compound & symmetry & functional & calculated minimum direct band gap [eV] \\
\hline
AlOSe$_{2}$Y & P4/nmm & TPSS & 1.504 \\
CaO$_{3}$Sn & R3c & HSE06 & 4.196 \\